Calculated properties

[ωB97M-V//r2SCAN+rVV10] hydroxylated m-HfO2(001) (7.6 bridging OH nm⁻²), reaction O-H* + O-MoO2Cl* → (O)2MoO2* + HCl (later ligand exchange; following O-H* + MoO2Cl2 → O-MoO2Cl* + HCl; the grafted Mo is bonded to two O and one OH of the surface), 1.06 nm² supercell (remark: not checked against measurements): reaction energy (to the separated products) = 1.83 eV, reaction energy (to the separated products, at the best site found) = 1.40 eV
[RPBE//rev-vdW-DF2] reaction AlH(iPr-amd)* → AlH* + iPr-amd* on Al/Ni-terminated NiAl(110), iPr-amd: N,N'-diisopropylacetamidinate (remark: this method puts whole depositions too far uphill): reaction energy (each species adsorbed separately) = 1.54 eV